{"formula": "barium magnesium aluminum germanide Ba₂Mg₄AlGe₃", "sg": "#115", "xc": "r2SCAN", "imaginary part of the interband dielectric function at 0.5 eV": 14, "imaginary part of the interband dielectric function at 0.75 eV": 9.2, "imaginary part of the interband dielectric function at 1 eV": 12, "imaginary part of the interband dielectric function at 1.25 eV": 13, "imaginary part of the interband dielectric function at 1.5 eV": 10, "imaginary part of the interband dielectric function at 2 eV": 12}
{"formula": "lanthanum zinc aluminum germanide LaZn₂AlGe", "sg": "#129", "xc": "r2SCAN", "imaginary part of the interband dielectric function at 0.5 eV": 60, "imaginary part of the interband dielectric function at 0.75 eV": 30, "imaginary part of the interband dielectric function at 1 eV": 38, "imaginary part of the interband dielectric function at 1.25 eV": 36, "imaginary part of the interband dielectric function at 1.5 eV": 27, "imaginary part of the interband dielectric function at 2 eV": 23}